{"compound": "NbFeSb", "space_group": "P63mc", "method": "PBEsol+DMFT", "maximum long-time d-shell magnetic moment in the paramagnetic phase [Bohr magnetons]": 0.090, "maximum short-time (τ = 0) d-shell moment [Bohr magnetons]": 1.733}
{"compound": "2H-niobium(IV) selenide", "method": "PBEsol+DMFT", "maximum long-time d-shell magnetic moment in the paramagnetic phase [Bohr magnetons]": 0.286, "maximum short-time (τ = 0) d-shell moment [Bohr magnetons]": 1.713, "quasiparticle mass renormalization": 1.210}
{"compound": "Ti₃V₂N₄", "space_group": "C2/m, #12", "system": "P = 4 GPa", "method": "PBEsol+DMFT", "maximum long-time d-shell magnetic moment in the paramagnetic phase [Bohr magnetons]": 0.115, "maximum short-time (τ = 0) d-shell moment [Bohr magnetons]": 1.799, "quasiparticle mass renormalization": 1.230}
{"compound": "TiNbMo₅", "space_group": "Fmm2, #42", "method": "PBEsol+DMFT", "maximum long-time d-shell magnetic moment in the paramagnetic phase [Bohr magnetons]": 0.188, "maximum short-time (τ = 0) d-shell moment [Bohr magnetons]": 1.762, "quasiparticle mass renormalization": 1.133}
{"compound": "CrMnSb₂O₈", "space_group": "Cmmm, #65", "system": "+0.75% [010]/[100] shear strain", "method": "PBEsol+DMFT", "maximum long-time d-shell magnetic moment in the paramagnetic phase [Bohr magnetons]": 3.881, "maximum short-time (τ = 0) d-shell moment [Bohr magnetons]": 3.953}
{"compound": "Pd₅Mn₂Sb", "space_group": "I4/mmm, #139", "method": "PBEsol+DMFT", "maximum long-time d-shell magnetic moment in the paramagnetic phase [Bohr magnetons]": 3.980, "maximum short-time (τ = 0) d-shell moment [Bohr magnetons]": 4.066}
{"compound": "TaCo₂B₄", "space_group": "Immm, #71", "method": "PBEsol+DMFT", "maximum long-time d-shell magnetic moment in the paramagnetic phase [Bohr magnetons]": 0.109, "maximum short-time (τ = 0) d-shell moment [Bohr magnetons]": 1.414, "quasiparticle mass renormalization": 1.227}
{"compound": "Cr₈Al", "space_group": "I4/mmm, #139", "method": "PBEsol+DMFT", "maximum long-time d-shell magnetic moment in the paramagnetic phase [Bohr magnetons]": 0.133, "maximum short-time (τ = 0) d-shell moment [Bohr magnetons]": 1.938, "quasiparticle mass renormalization": 1.235}
{"compound": "RuCoNi₂Si₈", "space_group": "R3̄m, #166", "method": "PBEsol+DMFT", "maximum long-time d-shell magnetic moment in the paramagnetic phase [Bohr magnetons]": 0.027, "maximum short-time (τ = 0) d-shell moment [Bohr magnetons]": 1.342, "quasiparticle mass renormalization": 1.057}
{"compound": "VMnCoPd", "space_group": "Pmmm, #47", "method": "PBEsol+DMFT", "maximum long-time d-shell magnetic moment in the paramagnetic phase [Bohr magnetons]": 1.950, "maximum short-time (τ = 0) d-shell moment [Bohr magnetons]": 2.700, "quasiparticle mass renormalization": 3.251}
{"compound": "Ni₃Au", "space_group": "P6₃/mmc, #194", "system": "lattice fixed to that of Ni₃In", "method": "PBEsol+DMFT", "maximum long-time d-shell magnetic moment in the paramagnetic phase [Bohr magnetons]": 0.434, "maximum short-time (τ = 0) d-shell moment [Bohr magnetons]": 1.034, "quasiparticle mass renormalization": 2.916}
{"compound": "Fe₂PtAu₃Ir₂", "space_group": "Pmmm, #47", "system": "+1.6% (010) biaxial strain", "method": "PBEsol+DMFT", "maximum long-time d-shell magnetic moment in the paramagnetic phase [Bohr magnetons]": 2.786, "maximum short-time (τ = 0) d-shell moment [Bohr magnetons]": 2.946}
{"compound": "C₁₄H₆Mn₂O₆", "space_group": "P1̄, #2", "system": "P = 6 GPa", "method": "PBEsol+DMFT", "maximum long-time d-shell magnetic moment in the paramagnetic phase [Bohr magnetons]": 0.053, "maximum short-time (τ = 0) d-shell moment [Bohr magnetons]": 1.649}
{"compound": "MgTi₃C", "space_group": "Pm3̄m, #221", "method": "PBEsol+DMFT", "maximum long-time d-shell magnetic moment in the paramagnetic phase [Bohr magnetons]": 0.141, "maximum short-time (τ = 0) d-shell moment [Bohr magnetons]": 1.643, "quasiparticle mass renormalization": 1.208}
{"compound": "Co4PdPt3", "space_group": "Cm", "system": "+1.5% shear strain between [100] and [010]", "method": "PBEsol+DMFT", "maximum long-time d-shell magnetic moment in the paramagnetic phase [Bohr magnetons]": 1.430, "maximum short-time (τ = 0) d-shell moment [Bohr magnetons]": 1.838, "quasiparticle mass renormalization": 2.990}
{"compound": "YNiSn₂", "space_group": "Cmcm, #63", "method": "PBEsol+DMFT", "maximum long-time d-shell magnetic moment in the paramagnetic phase [Bohr magnetons]": 0.048, "maximum short-time (τ = 0) d-shell moment [Bohr magnetons]": 0.937, "quasiparticle mass renormalization": 1.099}
{"compound": "MgMnCoPt", "space_group": "P4̄2m, #111", "method": "PBEsol+DMFT", "maximum long-time d-shell magnetic moment in the paramagnetic phase [Bohr magnetons]": 3.700, "maximum short-time (τ = 0) d-shell moment [Bohr magnetons]": 3.825}
{"compound": "Ba₄NiBiO₈", "space_group": "Cmmm, #65", "system": "under uniaxial strain of +4.5% in the [001] direction, other dimensions fixed", "method": "PBEsol+DMFT", "maximum long-time d-shell magnetic moment in the paramagnetic phase [Bohr magnetons]": 0.710, "maximum short-time (τ = 0) d-shell moment [Bohr magnetons]": 1.333, "quasiparticle mass renormalization": 3.199}
{"compound": "C12H24MnN6O2S4", "space_group": "P21/c", "system": "at 4 GPa", "method": "PBEsol+DMFT", "maximum long-time d-shell magnetic moment in the paramagnetic phase [Bohr magnetons]": 4.724, "maximum short-time (τ = 0) d-shell moment [Bohr magnetons]": 4.753}
{"compound": "Co2Ni9As", "space_group": "P4/mmm", "method": "PBEsol+DMFT", "maximum long-time d-shell magnetic moment in the paramagnetic phase [Bohr magnetons]": 1.387, "maximum short-time (τ = 0) d-shell moment [Bohr magnetons]": 1.785, "quasiparticle mass renormalization": 2.822}
{"compound": "FePd₄Zn", "space_group": "P4/mmm, #123", "system": "+2.4% [110]/[001] shear strain", "method": "PBEsol+DMFT", "remark": "not the ground state", "maximum long-time d-shell magnetic moment in the paramagnetic phase [Bohr magnetons]": 2.867, "maximum short-time (τ = 0) d-shell moment [Bohr magnetons]": 2.996}
{"compound": "MgCu2O3", "space_group": "Pmmn", "system": "+1% uniaxial strain along [100], other dimensions held", "method": "PBEsol+DMFT", "maximum long-time d-shell magnetic moment in the paramagnetic phase [Bohr magnetons]": 0.856, "maximum short-time (τ = 0) d-shell moment [Bohr magnetons]": 0.938}
{"compound": "Na₂LiFeH₆", "space_group": "P3̄m1, #164", "method": "PBEsol+DMFT", "maximum long-time d-shell magnetic moment in the paramagnetic phase [Bohr magnetons]": 1.122, "maximum short-time (τ = 0) d-shell moment [Bohr magnetons]": 1.611}
{"compound": "Mn₄Fe₃Ni", "space_group": "I4/mmm, #139", "method": "PBEsol+DMFT", "maximum long-time d-shell magnetic moment in the paramagnetic phase [Bohr magnetons]": 2.481, "maximum short-time (τ = 0) d-shell moment [Bohr magnetons]": 2.975}